Computed values

| formula | space group | case | theory | remark | result |
|---|---|---|---|---|---|
| CoVS2Br2 | - | 2D form, both in-plane lattice constants changed by +2.25% | HSEsol | doubtful: the run may have ended in a false, metastable or unconverged electronic or spin state | highest spin moment of any atom 1.852 Bohr magnetons |
| SnSeTe | No. 187 | - | PBE+D3(BJ) | - | computed electronic band gap 0.00 eV |